First-principles data

## Pb-substituted 4H-SiC (P63mc, 6.25% of Si atoms replaced, dopant density 3.0×10²¹ cm⁻³), neutral dopants in periodic images, 4 C neighbours (hexagonal site), cell of undoped host at r2SCAN, 3m
r²SCAN results
remark: not checked against measurements; another form is close in energy, and other methods may prefer it
mean nearest-neighbor distance of Pb: 2.109 Å
shortest nearest-neighbor distance of Pb: 2.101 Å
longest nearest-neighbor distance of Pb: 2.135 Å
displacement of Pb from the lattice site: 0.04 Å
mean nearest-neighbor distance of the replaced atom in the undoped host: 1.888 Å
mean linear lattice strain if the cell were freed: 1.342 %

## In2O3:Pb (Ia-3, [Pb] = 4.8×10²⁰ cm⁻³, 1.56% of In sites), neutral dopants in a periodic supercell, site with 6 O neighbours, lattice fixed at the undoped host's r2SCAN values, site symmetry 2
r²SCAN results
remark: not checked against measurements; another form is close in energy, and other methods may prefer it
mean nearest-neighbor distance of Pb: 2.216 Å
shortest nearest-neighbor distance of Pb: 2.162 Å
longest nearest-neighbor distance of Pb: 2.256 Å
displacement of Pb from the lattice site: 0.01 Å
mean nearest-neighbor distance of the replaced atom in the undoped host: 2.189 Å
mean linear lattice strain if the cell were freed: 0.131 %